First-principles data

Crystal; Symmetry; Case; Functional; T_C^MFA (disordered spins) [K]
cubic Mn2VGe; F-43m; transition: Curie; r²SCAN disordered spins; 1214
cubic FeGa4; Im-3m; transition: Curie; r²SCAN disordered spins; 1620
hexagonal Mn5Si3; P6_3/mcm; transition: Curie; r²SCAN disordered spins; 1094